Computed values

Within r²SCAN+rVV10, the (10-11) surface of Bi2Hg3O6 (R-3c) (remark: perhaps lowered by a distortion) is found to have a surface energy σ of 0.39 J m-2.
A (331) slab of half-Heusler SnPtZr was studied in r2SCAN (remark: may be polar), where its surface energy σ equals 1.94 J m-2.
Within r2SCAN, a (010) slab of ordered Cd₀.₅Zn₀.₅As₂ (Pc, #7) is found to have a surface energy σ of 0.60 J m-2.
Within r2SCAN, a (100) slab of Al₂Sr₃Si₃O₁₂ (Ia3̄d, #230) (remark: may be polar) is found to have a surface energy σ of 1.92 J m-2.